Computed values

rev-vdW-DF2 gives solid Al3(NMe2)3H6 (molecular crystal in the P21/c structure, primitive cell of 4 formula units) (remark: this method missed its lab check on differences between like compounds; melting and decomposition are ignored; this method overstates metal-organics' vapor pressures, on average over tenfold; this functional's sublimation energies depend on the pseudopotentials) a log10 of the vapor pressure in Pa at 25 °C of -2.7, a log10 of the vapor pressure in Pa at 100 °C of 0.8, a log10 of the vapor pressure in Pa at 150 °C of 2.5, a log10 of the vapor pressure in Pa at 200 °C of 3.7 and a T_sub(P_vap = 1 Torr) of 411 K.

DD-PBE0 on HSE06 geometries gives the V_C–F_C complex in 4H-SiC (4H polytype, charge +2, spin 1/2, on the quasi-cubic site of C and the quasi-cubic site of C, about C1 symmetry, nucleus: F with 2 Si at 1.88 to 1.90 Å, part of the defect, 3.73 Å from the atom with the most spin) a ∫(ρ↑ − ρ↓) dV over the atom's Voronoi cell of -0.003 electrons.

transition-state theory on r²SCAN+rVV10 gives the reaction Si-O + HF → Si-F + H-O of one molecule with one Si-O bond in H-free amorphous silicon oxycarbide with 9 at.% C (Si42C10O64 model) (attack on Si bonded to 3 O and 1 C, cleaving one typical 1.6 Å bond to O that bridges 2 Si at 131°) (remark: not checked against measurements; the glass is a bond-switching model; the attacked bond doesn't fully break; a higher saddle may lie on the way; no tunnelling or back reaction) a log10 of the pre-exponential factor in s⁻¹ at 900 °C, including the zero-point contribution of 11.3.

r²SCAN on HSE06 geometries gives a vacancy of In in bixbyite In2O3 [Ia-3] (charge 0, spin 1/2, on the In site with 6 O at a mean 2.19 Å, about C2 symmetry, nucleus: In with 6 O at 2.11 to 2.22 Å, 4.83 Å from the atom with the most spin, mean of 2 alike) an e²Qq/h of ¹¹⁵In of -111 MHz and a ∫(ρ↑ − ρ↓) dV over the atom's Voronoi cell of 0.001 electrons.

rev-vdW-DF2//r²SCAN+rVV10 gives the etch step *Al + *OH + HCl(g) + H2O(g) → *Al-Cl + H2O(g) + H2O(g) (HCl turning OH into H2O, with H2O as the proton's relay) on hydroxylated α-Al2O3(0001) surface (15.3 bridging OH/nm²) (in-plane supercell area: 1.37 nm2) (remark: not checked against measurements) an E_rxn, isolated reactants to isolated products of 0.32 eV, a reaction energy before product desorption, relative to the separated reactants of -0.72 eV and a total desorption energy of both gaseous products of 1.03 eV.

r²SCAN+rVV10 predicts that a ferroelectric o-phase (Pca21) Hf0.5Zr0.5O2 (001) layer between two grounded Ti-terminated TiB2 (0001) contacts (8 cation planes thick, ordered alloy, AlB2-type TiB2 strained to fit the film, abrupt single-domain model, polarization counted from cubic fluorite, at the interface that the polarization points toward) (remark: not checked against measurements; the film reconstructed here) has an interface distance d from the film's terminal cations to the electrode's first atomic layer of 2.59 Å, a corrugation of the electrode plane nearest the film of 0.18 Å, an electrode Bader charge (half nearest the interface) of 5.63 e/nm², an average Bader charge per O atom in the film's outermost O layer of -1.39 e and a maximum vertical offset Δz of the film's O from its outermost cations (positive toward the electrode) of 1.51 Å.

rev-vdW-DF2 predicts that the reaction Rh(acac)(CO)2* + O* → Rh(acac)(CO)* + CO2* on Rh(111) (acac: acetylacetonate) (remark: this method missed its lab check; the saddle is only one stage's, and another may be higher; DFT didn't follow the whole path) has an activation energy relative to the separately adsorbed reactants of 1.23 eV.

transition-state theory on optB88-vdW//r²SCAN+rVV10 predicts that (2,4-dimethylpentadienyl)(ethylcyclopentadienyl)ruthenium adsorbed on a full inhibitor layer of butylphosphonic acid (bound by BuPO3H2 → PC4H10O3* + ½ H2; 5.7 per nm²) on bare Ru(0001) (1.57 nm² cell, gas at 10 Pa) (remark: not checked against measurements; the reference layer relaxed to a lower form; with estimated vibrations) has a log₁₀ of the equilibrium fractional surface coverage of the undissociated molecule at 250 °C, reactions excluded of -8.3.

harmonic transition-state theory on optB88-vdW//rev-vdW-DF2 predicts that the elementary step CH2NH* + * → CHNH* + H* on Mo(321) (remark: the same calculation in rev-vdW-DF2 missed its lab check on barriers) has a lg(k_fwd/s⁻¹) at 200 °C of 9.3, a lg(k_fwd/s⁻¹) at 300 °C of 10.0, a lg(k_fwd/s⁻¹) at 400 °C of 10.5, a lg(k_rev/s⁻¹) at 300 °C, site-normalised, unit coverages of 5.1 and a reactive sticking coefficient at 300 °C (log10) of 0.0.

DFT (r2SCAN) gives a Ga atom (bonded to 4 O; 3.29 Å from the defect) at an O vacancy holding one H (charge -1; as H on metal; the missing O was bonded to 2 In, 1 Ga and 1 Zn; nearest metals In at 1.6 Å, In at 2.0 Å, Zn at 2.2 Å, Ga at 3.3 Å and Ga at 3.4 Å) in amorphous InGaZnO4 (remark: not checked against measurements; a learned potential made the glass; metals trap two of the electrons, and in HSE06 such forms are almost never as stable as charge +1; without the cell's charged background, about 0.2 eV higher per unit of positive charge; with the core hole its sign may differ) an initial-state Ga 1s core-level shift (CLS) from the mean Ga binding energy in the defect-free film of -0.29 eV and an initial-state Ga 1s core-level binding energy shift relative to the same atom in the defect-free structure of -0.03 eV.

r²SCAN + Landauer transport gives Ni substituting for Mo at the (112)[1-10] symmetric tilt grain boundary in C11b MoSi2 (2.44 solute atoms per nm²) (remark: this method missed its lab check on pure metals' clean boundaries; may not be converged; sensitive to the cell, as the crystal has few channels) an additional specific resistance due to the solute of 18.4 fΩ m², a specific resistance (resistance × area) of 33.2 fΩ m², a ⟨R⟩, average electron reflection probability of 81.2 % and a Landauer conductance divided by cross-sectional area of 0.02445 ×10¹⁵ S/m².

ωB97M(2)//PBE0-D3(BJ) gives the gas-phase reaction SnH3I → SnH2I + H a bond-breaking enthalpy at 298 K of 308.3 kJ/mol.

DFT (LDA) predicts that h-BN-like AlN with 16.7% La substitution on the cation sublattice, layers constrained to be planar (fully relaxed, single Al40La8N48 SQS) (remark: not checked against measurements) has a lattice parameter a of 3.437 Å and a unit-cell dimension along the c axis of 4.400 Å.

binary-encounter-Bethe (BEB) theory on Hartree-Fock orbitals with an ωB97M-V threshold gives gaseous RuCpMe(CO)2 (name: dicarbonyl(cyclopentadienyl)(methyl)ruthenium) (remark: not checked against measurements; Hartree-Fock's electronic state may differ from DFT's) a total electron-impact ionization cross section at the peak of 23.2 Å² and an electron ionization (EI) cross-section peak energy of 82 eV.

DFT (r2SCAN) predicts that an O atom (bonded to 2 Ga and 1 Zn; 3.15 Å from the defect) at an O vacancy (charge +2; the missing O was bonded to 3 Ga; nearest metals Ga at 2.3 Å, Ga at 2.3 Å, Ga at 2.6 Å, Ga at 2.8 Å and Ga at 3.5 Å) in amorphous ternary oxide containing gallium and zinc in a mole ratio of 5 to 1 (remark: such values missed their lab check; a learned potential made the glass) has a C_Q (e²qQ/h) of ¹⁷O of 4.27 MHz and a quadrupolar asymmetry parameter η_Q of 0.73.

scalar-relativistic Hartree-Fock gives an isolated pair of neutral He atoms (lowest electronic state found, relative to the separate atoms) (remark: the same calculation in r2SCAN missed its lab check on noble gases' repulsion below 80 eV) a potential energy of interaction with the atoms 0.05 Å apart of 923.5 eV, a potential energy of interaction with the atoms 0.07 Å apart of 602.9 eV, a potential energy of interaction with the atoms 0.1 Å apart of 370.1 eV, a potential energy of interaction with the atoms 0.125 Å apart of 266.8 eV, a potential energy of interaction with the atoms 0.15 Å apart of 201.5 eV and a potential energy of interaction with the atoms 0.2 Å apart of 126.8 eV.